Relaxed structures from a DFT study of the reaction SiH3CH3* → SiH2CH3* + H* on Si-terminated tetragonal MoSi2(112) precovered with 4.0 N(CH3)2 per nm²

They can include metastable forms and reference structures, such as a clean host or a free molecule. Learned potentials proposed many of the starting structures, and made any amorphous part.

A slab (C10H30Mo24N5Si60), relaxed in rev-vdW-DF2 with the first 48 atoms held:
129
Lattice="12.8556 0 0 -3.222 9.6417 0 0 0 27.5" pbc="T T F"
Si 3.178 3.18 6
Si 9.606 3.18 6
Si -0.039 6.394 6
Si 6.389 6.394 6
Si 3.172 9.608 6
Si 9.6 9.608 6
Si 5.609 2.397 6.673
Si 12.036 2.397 6.673
Si 2.392 5.611 6.673
Si 8.82 5.611 6.673
Si -0.825 8.825 6.673
Si 5.603 8.825 6.673
Mo 1.581 1.583 7.321
Mo 8.009 1.583 7.321
Mo 4.793 4.797 7.321
Mo 11.22 4.797 7.321
Mo 1.576 8.011 7.321
Mo 8.004 8.011 7.321
Si 3.982 0.769 7.968
Si 10.41 0.769 7.968
Si 0.765 3.983 7.968
Si 7.193 3.983 7.968
Si 3.977 7.197 7.968
Si 10.404 7.197 7.968
Si 3.196 3.199 8.641
Si 9.624 3.199 8.641
Si -0.02 6.413 8.641
Si 6.407 6.413 8.641
Si 3.191 9.627 8.641
Si 9.619 9.627 8.641
Mo 5.597 2.385 9.289
Mo 12.024 2.385 9.289
Mo 2.38 5.599 9.289
Mo 8.808 5.599 9.289
Mo -0.836 8.813 9.289
Mo 5.591 8.813 9.289
Si 1.57 1.571 9.937
Si 7.997 1.571 9.937
Si 4.781 4.785 9.937
Si 11.209 4.785 9.937
Si 1.564 7.999 9.937
Si 7.992 7.999 9.937
Si 4 0.787 10.609
Si 10.428 0.787 10.609
Si 0.784 4.001 10.609
Si 7.212 4.001 10.609
Si 3.995 7.215 10.609
Si 10.423 7.215 10.609
Mo -0.018 6.407 11.245
Mo 3.192 9.626 11.25
Mo 3.199 3.197 11.257
Mo 9.629 3.195 11.259
Mo 6.405 6.411 11.251
Mo 9.612 9.63 11.251
Si 5.61 8.838 11.846
Si 5.612 2.405 11.869
Si 12.035 2.406 11.881
Si 2.399 5.614 11.864
Si 8.82 5.623 11.871
Si -0.817 8.83 11.863
Si 1.595 1.573 12.744
Si 8.011 7.988 12.745
Si 8 1.589 12.75
Si 4.79 4.787 12.767
Si 11.233 4.782 12.752
Si 1.569 7.987 12.757
Mo 4.004 0.779 13.124
Mo 0.81 4.01 13.146
Mo 7.224 4.011 13.129
Mo -2.411 7.229 13.126
Mo 4.009 7.229 13.145
Mo 10.436 0.8 13.162
Si 3.207 3.13 13.845
Si -0.032 6.342 13.827
Si 3.152 9.59 13.823
Si 9.632 9.563 13.82
Si 9.619 3.15 13.85
Si 6.404 6.326 13.851
Si 5.743 8.76 14.29
Si -0.509 2.256 14.504
Si 5.751 2.331 14.484
Si 2.522 5.596 14.484
Si 9.051 5.55 14.464
Si -0.608 8.722 14.485
N 5.843 2.337 16.236
N 2.561 5.618 16.224
N 8.84 5.71 16.194
H 9.354 7.747 16.188
N -0.61 8.721 16.226
H 7.433 0.956 16.329
H 3.242 1.078 16.273
N -0.664 2.265 16.253
H -1.127 4.324 16.268
H 3.768 7.339 16.303
H 4.509 3.951 16.449
H 8.081 3.764 16.472
H 1.404 3.869 16.459
H -1.237 6.724 16.491
H 12.56 0.222 16.592
H 7.68 7.414 16.722
C 8.729 7.046 16.756
H 10.451 3.276 16.94
C 11.548 3.418 16.865
C 8.04 4.757 16.938
C 3.007 0.261 16.968
H 10.897 0.74 17.013
C 11.966 1.047 17.01
C 6.671 1.41 16.982
H 6.977 5.072 16.965
C 3.231 6.661 16.981
C 4.997 3.175 17.059
C 1.828 4.686 17.061
C -0.837 7.567 17.073
H 6.082 0.589 17.442
H 3.903 0.062 17.589
H 2.196 0.596 17.645
H 4.205 2.594 17.572
H 1 5.192 17.593
H 0.104 7.246 17.56
H 2.506 7.26 17.568
H 3.959 6.225 17.694
H 7.201 1.937 17.799
H 5.588 3.681 17.846
H 2.493 4.246 17.828
H 9.053 7.048 17.813
H -0.917 3.584 17.886
H -1.56 7.804 17.876
H 8.402 4.682 17.981
H 12.283 1.195 18.059
